compound; symmetry; case; method; result
orthorhombic Be1 Cu2 S4 Si1; Pmn2_1, No. 31; -; r²SCAN; volume 16.6 Å³ per atom
tetragonal Cu4 Pt1(231) slab; I4/m, No. 87; -; r²SCAN; WF 4.77 eV
rhombohedral Be3 Co1 Cu1 O5; R3m, No. 160; -; r2SCAN+U; "mass per unit volume 4.76 g/cc; energy above the lowest-energy combination of other phases 17 meV per atom"
orthorhombic S1 Se2 Sn3; Pnma, No. 62; -; r2SCAN+rVV10; incompressibility 31 GPa
triclinic Fe4 Ni3; P-1, No. 2; -; r2SCAN+DMFT at 600 K with a fixed double counting, paramagnetic, with an assumed rate for phonons; "ρ(T = 600 K) calculated within DMFT 76 μΩ·cm; thermopower S (DMFT, PM phase, 600 K) 0.0 μV K⁻¹"
Rh2TeO6; Pnnm; -; r²SCAN; total magnetic moment per atom 0.00 μ_B/atom
SrZn4Ge; P-6m2; -; r²SCAN; "mass per unit volume 6.14 g/cc; energy above the lowest-energy combination of other phases 184 meV per atom; cohesive energy 2.11 eV/atom; N(E_F) 0.27 per eV per atom"
monoclinic Cd1 La2 O9 Ti2 Zn1; P2_1/c, No. 14; -; HSE06; static dielectric constant 52.0
rhombohedral B3 Ge1 Na1; R-3m, No. 166; -; r²SCAN; r2SCAN-calculated ε_inf 7.13
rhombohedral Nd1 S1 Sb1 Th1; R3m, No. 160; gap: HSE06, wavelength: 193, period: 100, width: 30, height: 150; r2SCAN, with independent particles; "Re(ñ) of the film at 193 nm 2.02; thin-film extinction coefficient (k) at λ = 193 nm 1.97"
cubic Ac1 Al2 La1 O6; Fm-3m, No. 225; -; r²SCAN; r2SCAN-calculated ε_inf 4.30
cubic Cu3 Sc1 Te4 Zn1; P-43m, No. 215; -; r²SCAN; "mass per unit volume 5.88 g/cc; energy above the lowest-energy combination of other phases 101 meV per atom; cohesive energy 3.38 eV/atom"
tetragonal Ga1 N4 P1 Zn2; I-4, No. 82; -; r2SCANh; formation energy per atom -0.62 eV/atom
cubic Er1 Ga3(111) slab; Pm-3m, No. 221; -; r²SCAN; surface formation energy 0.95 J/m^2
monoclinic S7 Tb5; C2/m, No. 12; -; r2SCAN+rVV10; formation energy per atom -2.43 eV/atom
tetragonal Ca1 Cu1 Ni1 P2(104) slab; I-4m2, No. 119; nonmagnetic calculation; r²SCAN; surface formation energy 0.97 J/m^2